DFT results

With r²SCAN, we obtain for Zr2B (R-3m) a unit-cell parameter a of 3.204 Å and a unit-cell parameter c of 34.48 Å.
With r²SCAN, we obtain for NiPt5Al2 (I4/mmm, no. 139) a longitudinal sound speed in the polycrystalline material of 4.901 km/s, a polycrystalline transverse sound velocity of 2.614 km/s and a Debye temperature Θ_D from the average sound velocity of 358.9 K.
Calculations on a neutral Ti vacancy (site 1 of 2) in ordered TiTa0.25Nb0.75C2 (C2/m, no. 12) (periodic cell with 48 atoms) with r²SCAN yield an average displacement of first-nearest-neighbor atoms away from the defect site of 0.072 Å and a largest displacement of a host atom of 0.100 Å.
With r²SCAN, we obtain for substitutional Ca on the Sr site in BaSr2Sc2O6 (I4/mmm, no. 139) (1/6 substitution) a unit-cell parameter a of 4.094 Å, a unit-cell parameter c of 20.59 Å, an average distance from the impurity site to its closest neighbour of 2.236 Å and a per-atom volume change ΔV/V_0 of -0.567 %.
Calculations on Ni substituting for Cr in Cr2Si2O7 (C2/m) (1 in 6) with GAM (remark: not the ground state) yield a net spin magnetic moment per cell of 16 μ_B and a largest single-site spin moment (m_max) of 2.905 μ_B.
With r²SCAN, we obtain for a neutral Sn vacancy in MgPt6Sn (P4/mmm) (32-atom cell) a DOS near E_F (about ±0.4 eV) of 0.693 states/eV per atom.
Calculations on neutral Cu in an interstitial position in ordered Hf0.5Ti0.5S1.25Se0.75 (Pm, no. 6) (periodic cell with 24 atoms) with r2SCAN+D3(BJ) yield a largest displacement of a host atom of 0.195 Å.
With HSE, we obtain for the RhPt2Al4(0001) surface (R-3m, no. 166) (slab thickness = 13.7 Å) (remark: doubtful: it includes the strain energy of another functional's geometry) a γ_surf of 1.56 J m⁻².
Calculations on the Y5RuCu4(110) surface (P4/mmm, no. 123) (slab thickness = 9.6 Å) with SOGGA yield a work function φ of 3.35 eV.
With rVV10, we obtain for a two-dimensional (2D) nanosheet of CaPS3 (R-3, no. 148) (3-layer slab) an EA of 4.23 eV.
With MS0, we obtain for the (101) surface of MgHf2Ir3 (P4/mmm) (15.0 Å film) (remark: doubtful: it includes the strain energy of another functional's geometry) a γ_surf of 2.51 J m⁻².
With DFT-LDA, we obtain for substitutional Pb on the In site (site 1 of 2) in In2Al5As7 (R3m, no. 160) (1/6 substitution) (remark: doubtful: it includes the strain energy of another functional's geometry) a substitution energy E_sub of 1.37 eV.
Calculations on Ti4Mo3 (R-3m, no. 166) with r²SCAN yield an E_f of -0.05 eV per atom.
Calculations on the neutral Na self-interstitial in ordered Cs0.5Rb0.5NaSe (P4mm, no. 99) (periodic cell with 24 atoms) with DFT-LDA yield a calculated largest eigenvalue gap in the neighborhood of the Fermi level of 1.542 eV and a calculated electronic gap between occupied and empty levels of 0.000 eV.
Calculations on the (11-20) surface of KNaGe2As2 (P3m1) (5.7 Å film) with HSE03 yield an ionization energy of 3.56 eV.
Calculations on CaH2PbO2Br2 (Cm, no. 8) with HSEsol yield a calculated E_g^dir of 4.176 eV.
Calculations on substitutional Bi on the Zn site in Tl2ZnSnSe4 (I-42m, no. 121) (1/4 substitution) with GGA-PBEsol yield a substitution energy E_sub of 1.52 eV.
Calculations on the (10-10) surface of Y3Rh2Au3 (P-62m) (6.2 Å film) with PBEsol+DMFT yield a long-time d-shell moment in the paramagnet (maximum over sites) of 0.044 μ_B, a maximum instantaneous local moment of a d shell of 1.150 μ_B and a m*/m_band of 1.030.
With HSE, we obtain for neutral Li in an interstitial position in GaB4P5 (R3m, no. 160) (relative to the pure elements, supercell of 30 atoms) (remark: doubtful: it includes the strain energy of another functional's geometry) an E_form of 1.34 eV.
Calculations on a neutral Sr vacancy (15-fold site) in Sr3Ga3Al2 (P21/m, no. 11) (relative to the pure elements, supercell of 32 atoms) with DFT-LDA (remark: doubtful: it includes the strain energy of another functional's geometry) yield an E_form of 2.66 eV.
Calculations on neutral Fe on the Zn site in TiFe4Zn (F-43m, no. 216) (relative to the pure elements, supercell of 24 atoms) with DFT-LDA (remark: doubtful: it includes the strain energy of another functional's geometry) yield an E_form of 0.24 eV.
Calculations on a neutral Ag vacancy (site 1 of 5) in Ag5In3 (P3m1, no. 156) (32-atom host supercell, Ag-rich regime) with r2SCAN+rVV10 yield an E_form of 0.65 eV.
Calculations on substitutional Sc on the Hf site (next to 3 Al, 12 Mn and 1 Nb) in Hf2NbMn8Al (P3m1, no. 156) (1/6 substitution) with GGA-PBEsol yield a DOS near E_F (about ±0.4 eV) of 1.215 states/eV per atom, a spin polarisation near the Fermi level of 2.90 % and a largest single-site spin moment (m_max) of 0.498 μ_B.
Calculations on MoAl2 (Cmcm, no. 63) with GGA-PBEsol yield an E_f of -0.28 eV per atom.
With GGA-PBEsol, we obtain for the GaTaO4(100) surface (C2/m, no. 12) (slab thickness = 18.0 Å) an EA of 3.02 eV.
Calculations on a neutral Sr vacancy (next to 4 Rh and 4 Si) in ordered SrRhGe0.5Si0.5 (P4mm, no. 99) (relative to the pure elements, supercell of 24 atoms) with HSE (remark: doubtful: it includes the strain energy of another functional's geometry) yield an E_form of 2.57 eV.
Calculations on Zn substituting for In in Tl3In2I5 (C2/m) (1 in 6) with r²SCAN yield a calculated largest eigenvalue gap in the neighborhood of the Fermi level of 1.633 eV and a calculated electronic gap between occupied and empty levels of 0.000 eV.
With HSE, we obtain for the SrCaAg(110) surface (C2/m, no. 12) (slab thickness = 12.1 Å) (remark: doubtful: it includes the strain energy of another functional's geometry) a γ_surf of 0.57 J m⁻².
With r²SCAN, we obtain for Hf3GaN2 (P63/mmc, no. 194) a DOS near E_F (about ±0.4 eV) of 0.346 states/eV per atom.
With DFT-LDA, we obtain for the B5N4P(100) surface (I-4, no. 82) (slab thickness = 9.0 Å) an EA of 4.10 eV.
Calculations on a (001) film of CaRhSn2 (about 15 Å thick, with In for the outermost Sn) with r²SCAN yield a calculated band gap E_g of 0.00 eV.
With GGA-PBEsol, we obtain for Zr5C4N (Immm, no. 71) an E_f of -1.18 eV per atom.